Computed values

Crystal	Space group	System	Functional	Remark	Result
In-Ga-O in the amorphous phase (In:Ga at. ratio 1:2)	-	Ga atom (bonded to 4 O; 3.86 Å from the defect) at an O vacancy holding one H (charge +1; as H on metal; the missing O was bonded to 1 In and 2 Ga; nearest metals Ga at 1.8 Å, Ga at 1.9 Å, In at 2.1 Å, Ga at 3.0 Å and Ga at 3.3 Å)	HSE06 on r2SCAN geometries	such values missed their lab check; a learned potential made the glass	⁷¹Ga QCC (C_Q) -21.6 MHz
Pt(110)/ZrO₂(100)/Pt(110) heterostructure in short circuit with ZrO₂ in the P42/nmc phase	-	8 cation planes thick, clamped to the polar phase's lattice, pseudocubic indices, fourfold axis in the plane along the polar phase's long axis, fcc Pt strained to fit the film, abrupt single-domain model	PBEsol with a finer k-mesh on r2SCAN+rVV10 geometries	not checked against measurements; the electrode is strained by up to 5.3%; an electrode reconstructed; an electrode reconstructed in the reference capacitor	ΔE vs. the same capacitor with a polar film 37 meV per formula unit
low-density amorphous InGaZnO₄ (5.24 g/cm³)	-	O atom (of a hydroxyl; neighbours Ga at 1.94 Å (which has 4 O), Zn at 2.11 Å (4 O), In at 2.24 Å (6 O); H at 0.974 Å; 0.97 Å from the defect) at interstitial H (charge +1; as a hydroxyl; nearest metals Ga at 2.3 Å, Zn at 2.6 Å, In at 2.6 Å, Zn at 3.1 Å and Zn at 3.4 Å)	r2SCAN with a full core hole	such values missed their lab check; a learned potential made the glass	O K-edge absorption onset shift relative to the same atom without the defect 2.18 eV; O K-edge XAS centroid shift vs. the same atom in the defect-free structure 0.76 eV
a-In–Ga–Zn–O with cation ratio In:Ga:Zn = 1:1:2	-	random atom, defect-free	HSE06 ΔSCF on r2SCAN geometries	not checked against measurements; a learned potential made the glass	1σ scatter in ΔEB(Zn 2p) over 16 sites 0.29 eV; Zn 2p core-level shift (CLS) averaged over the 11 sites with 4 O as bonded neighbours and referenced to the mean Zn binding energy in the defect-free film -0.11 eV; Zn 2p core-level shift (CLS) averaged over the 5 sites with 5 O as bonded neighbours and referenced to the mean Zn binding energy in the defect-free film 0.11 eV
ordered Sc₀.₁₂₅Al₀.₈₇₅N	Cm	Ir incorporated on the Al sublattice, an ordered alloy, on the 2a site with 4 N neighbours at a mean 1.91 Å	r2SCAN with HSE06 band edges	such peaks were too low in GaN	emission peak energy for radiative electron capture in charge state +1 2.16 eV
CHCHCHCHC* → CHCHCHC* + CH* on the Si-terminated HfSi(210) surface (b < c < a)	-	-	harmonic transition-state theory on r2SCAN+rVV10//rev-vdW-DF2	the same calculation in rev-vdW-DF2 missed its lab check on barriers; the barrier may be too low, as DFT didn't follow the whole path	200 °C forward rate constant, log10(k/s⁻¹) 1.7; 300 °C forward rate constant, log10(k/s⁻¹) 3.7; 400 °C forward rate constant, log10(k/s⁻¹) 5.1; log10 of the reverse rate constant in s⁻¹ at 300 °C, per site at unit coverages 3.4
a-In–Ga–Zn–O with cation ratio In:Ga:Zn = 2:3:1	-	Zn atom (neighbours O at 1.89, 1.95, 1.98 and 2.30 Å; nearest metal Ga at 3.00 Å), defect-free, quenched sample 5	r2SCAN ΔSCF	not checked against measurements; a learned potential made the glass	XPS chemical shift ΔEb of the Zn 2p level relative to its mean in the defect-free film -0.10 eV
isolated slab with 6 metal-atom layers built from bulk P42/nmc HfO₂ in the (101) orientation	-	indexed on a 3.6 × 3.6 × 5.2 Å cell, with 2 H2O taken up on each face, doped with 2 Al for Hf and 1 O vacancy per 45 Å² cell, dopants in the second cation layer at the face with the lower vacuum level before doping	PBEsol on r2SCAN+rVV10 geometries	the same calculation in r2SCAN+rVV10 missed its lab check; includes the doped film's leaving its phase	segregation energy E_seg relative to the slab centre (negative = favourable) -0.062 eV per Al
wurtzite gallium(III) nitride	-	Zn incorporated on the Ga sublattice paired with Cd incorporated on the Ga sublattice, in its lowest form at each charge	r2SCAN meta-GGA	not checked against measurements	defect relaxation volume for q = 0 9.2 Å3; slope of the defect formation energy versus biaxial strain in the (001) plane (tensile positive) for charge state 0 -104 meV/%; minimum ∂E_form/∂ε over orientations, uniaxial tension along [100] with lateral relaxation, charge state 0 -42 meV/%; strain sensitivity of the defect formation energy under [100] uniaxial tensile stress, signed maximum over orientations (q = 0) -27 meV/%
clean MgO(100) slab	-	reaction MgCl2* + NMe3(g) → MgCl2(NMe3)* at a top Mg atom (originally bonded to 5 O), 1.41 nm² cell	r2SCAN+rVV10	not checked against measurements; a state may be metastable	ΔE_uptake of the ligand -0.80 eV
hydroxylated monoclinic HfO2(-111), with 2.3 terminal OH, 2.3 bridging OH and 2.3 H2O per nm²	-	surface Hf atom (bonded to 6 O, and to C of the adsorbate; 2.0 Å below the adsorbate-free surface's top heavy atom) beside intact adsorbed hexafluoroacetylacetone (enol), coverage 0.76 per nm²	r2SCAN ΔSCF on r2SCAN+rVV10 geometries	its lab check passed, but had no case like this; its calibration, in a metal, may not carry over; at best metastable, as a reacted form is lower; a bond of the surface opens; less sure for a transition metal in a compound	BE(Hf 4f7/2) relative to E_vac of the surface prior to adsorption (single-line experimental calibration) 20.95 eV
amorphous In-Ga-Zn oxide (In:Ga:Zn = 5:1:6)	-	In atom (neighbours O at 2.06, 2.15, 2.18 and 2.32 Å; H at 1.81 Å; nearest metal Zn at 3.10 Å; 1.81 Å from the defect) at an O vacancy with one H 2.5 Å away (charge -1; as H on metal; the missing O was bonded to 3 In; the metals nearest to the vacant site are In at 1.9 Å, In at 2.2 Å, In at 2.4 Å, In at 2.5 Å and Ga at 3.6 Å)	LAK on r2SCAN geometries	such values missed their lab check, which had only other elements; a learned potential made the glass; it may ionize in a larger cell; metals trap two of the electrons, and in HSE06 such forms are almost never as stable as charge +1; includes a lasting rearrangement of the glass	¹¹⁵In nuclear quadrupole coupling constant (C_Q) -187 MHz; asymmetry parameter of the nuclear quadrupole interaction 0.89
silicon dioxide(11-20) slab	P3₁21	α-quartz structure, 17.2 Å slab, relaxed in the 1×1 cell, a corrugated cut whose sides interlock by 1.41 Å, with O outermost on both sides, on one of the slab's two faces, for the outermost O atom	r2SCAN meta-GGA	may depend on the slab's thickness; the slab may have begun to change phase, so it may depend on the thickness; the clean faces are a reconstruction, which may need heat to form	outward relaxation from the bulk position (lower of 2 distinct values) -1.23 Å; outward relaxation from the bulk-terminated position, larger of 2 distinct values -0.76 Å; Δr∥ from the bulk site, lowest of 2 distinct values 1.77 Å; in-plane shift from the bulk-terminated position, upper of its 2 distinct values 2.23 Å; Bader charge (lower of 2 distinct values) -1.60 e; net Bader charge, the higher of its 2 different values -1.59 e
monoclinic HfO₂(001) slab supported on non-crystalline SiO₂	-	O atom (bonded to 2 Si at 1.62 to 1.65 Å with an angle of 119°; 5.2 Å from the defect's centre; 1.2 Å into the amorphous SiO2 from the interface) at an O vacancy (charge -2; 2.5 Å into the monoclinic HfO2 from the interface) in a stack	HSE06 ΔSCF	atoms' shifts narrowly missed their lab check; one small model of the interface	O 1s BE shift vs. the same atom without the defect -0.47 eV
bare Cu(100)	-	ordered monolayer of the sulfonic acid C10H5F17O3S (R-SO3H → RSO3* + ½ H2, R = 1H,1H,2H,2H-perfluorodecyl)	r2SCAN+rVV10 on rev-vdW-DF2 geometries	this kind of calculation missed its lab check	molecular areal density of lowest energy per molecule (candidates 2.25, 2.63 and 3.16) 2.63 molecules/nm²
otherwise H-passivated C(111) diamond surface	-	reaction H(g) + CH3* → CH4(g) (abstraction by a radical) at a surface C atom, a neighbouring C bears H, 0.88 nm² cell	transition-state theory on rev-vdW-DF2//r2SCAN+rVV10	r2SCAN+rVV10 missed its lab check on barriers	log10 of the gas-surface reaction rate in s⁻¹ per free site at a reactant gas pressure of 1 Torr and 700 °C 0.7; log10 of the gas-surface reaction rate in s⁻¹ per free site at a reactant gas pressure of 1 Torr and 900 °C 1.6; log10 of the gas-surface reaction rate in s⁻¹ per free site at a reactant gas pressure of 1 Torr and 1100 °C 2.2
diamond cubic silicon	Fd-3m	Sn substitutional paired with an Au substitutional, net spin 2 μB at charge +1 and 1 μB at charge 0	DD-r2SCAN	the spin is unsure; such values missed their lab check	PL band width W(0 K) for hole capture by the 0 state 0.10 eV
zinc-blende ZnTe	-	N incorporated on the Te sublattice paired with Al incorporated on the Zn sublattice, charge 0, C3v symmetry, local vibrational mode: the highest of 4 found about its light atoms, shared by the defect's Al and N	HSE06 at r2SCAN's lattice	further local modes may be missing	harmonic mode frequency ω (64-site supercell, Brillouin zone sampled at one point) 661 cm^-1
gallium(III) arsenide	F-43m	Si_As at the Ga core of the vacancy-type Frank partial, Burgers vector 1/3⟨111⟩, line along ⟨110⟩, fault plane (111), lowest core structure found, one defect per 16.0 Å of line	HSE06 on r2SCAN geometries	not checked against measurements; includes the potential of a charged line, which depends on the cell	ε(+1/0) − E_VBM,bulk at the core 0.16 eV; ε(0/-1) − E_VBM,bulk at the core 0.25 eV
zinc-blende gallium(III) phosphide	F-43m	H at an interstitial site paired with a vacant Ga site, charge 0, spin 1, about C3v symmetry, nucleus: Ga with 4 P at 2.36 Å, 4.6 Å from the atom with the most spin, mean of 3 alike	HSE06 hybrid DFT	the isotropic part lacks core polarization	isotropic hyperfine parameter a(⁶⁹Ga) -5.32 MHz; dipolar hyperfine coupling T(⁶⁹Ga) (A∥ = A_iso + 2T) -0.14 MHz
near-interface C_Si defect in SiO₂/4H-SiC(1-100)	-	0.3 Å into the amorphous SiO2 from interface 1, at a site bonded to 1 C + 3 O	HSE06 hybrid DFT	one site in one model; one charge is only metastable; this method missed its lab check	(+2/0) charge transition level above the VBM of amorphous SiO₂ 1.66 eV; trap level (+2/0) below EC of a-SiO₂ 5.81 eV; defect level (+1/0) above EV of 4H-SiC -0.55 eV; EC − ε(+1/0) of 4H-SiC 3.69 eV; (+1/0) charge transition level above the VBM of amorphous SiO₂ 1.60 eV; trap level (+1/0) below EC of a-SiO₂ 5.87 eV
amorphous HfO2 on amorphous InGaZnO4	-	O atom (bonded to 1 H at 0.97 Å, 1 Ga at 1.94 Å, 1 Zn at 2.06 Å and 1 In at 2.29 Å; bonded to the added H; 5.5 Å into the amorphous InGaZnO4 from the interface) at an O vacancy with added 2 H (charge +2; 5.1 Å into the amorphous InGaZnO4 from the interface) in a stack	r2SCAN ΔSCF on HSE06 geometries	atoms' shifts narrowly missed their lab check; one small model of the interface; includes a wider rearrangement of the stack; the passivant doesn't stay bonded at the defect	O 1s binding energy shift relative to the average inside the defect-free amorphous InGaZnO₄ 2.46 eV
protolytic elimination of HCl from WH₂Cl₄ + H₂ to form WH₃Cl₃ in the gas phase	-	-	PBE0-D3(BJ) on a saddle from the learned potential OrbMol-v2	not checked against measurements; DFT didn't confirm this saddle	singlet transition-state energy without ZPE relative to the free reactants 56.1 kJ/mol
V_O with added S near the a-Al₂O₃/a-InGaZnO₄ interface	-	0.4 Å into the amorphous Al2O3 from interface 2	HSE06 hybrid DFT	one site in one model; includes a wider rearrangement of the stack; a lower state of another sort isn't counted; an unsure charge correction; a lower structure may be missing; the defect moves or rebonds away from this site; its depth differs with its charge; not checked against measurements	binding energy of S relative to a free S atom (positive if bound), charge state +2 before and after binding 2.63 eV; binding energy Eb referenced to an isolated S atom, positive for a bound state, for the Fermi level at the valence band maximum of amorphous InGaZnO₄ 8.81 eV; energy required to remove the S atom to a free atom, with the Fermi level at midgap of amorphous InGaZnO₄ 3.56 eV